Simulation summary

We ran DFT (PBE) on TaVSe₅ [Pm, No. 6] (remark: doubtful) and found that its effective mass of electrons is 2.79 m₀.